First-principles data

compound, system, theory, remark, result
"free-standing Hf0.5Zr0.5O2 slab (parent phase: polar orthorhombic Pca21, orientation: (001), cation layers: 6)", "polar axis c, Hf and Zr in alternate planes, 1×2 cell, with 2 × (OH⁻ added on the positive face and H⁺ added on the negative face), doped with 2 Y for Hf and 1 O vacancy per 53 Å² cell, dopants in the middle layers", LDA on r²SCAN+rVV10 geometries, not checked against measurements; the doped film is only metastable; includes a lasting rearrangement of the host, solution energy (taking up bixbyite Y2O3 and giving off monoclinic HfO2) -0.079 eV per Y
"free-standing α-Al2O3(10-10) slab (corundum, R-3c) with 8 cation layers", "indexed on a 4.8 × 4.8 × 13.0 Å cell, 2×1 cell, bare, doped with 1 Y for Al per 123 Å² cell, dopants in the middle layers", r²SCAN+rVV10, not checked against measurements, solution energy (taking up bixbyite Y2O3 and giving off corundum) 1.608 eV per Y; magnitude of the change on doping in the vacuum-level step 0.03 eV
"m-ZrO2 (-111) slab in vacuum (P21/c, 6 cation layers)", "bare, doped with 2 Y for Zr and 1 O vacancy per 44 Å² cell, dopants in the middle layers", r²SCAN on r²SCAN+rVV10 geometries, not checked against measurements, solution energy (taking up bixbyite Y2O3 and giving off monoclinic ZrO2) 0.708 eV per Y; magnitude of the change on doping in the vacuum-level step 0.40 eV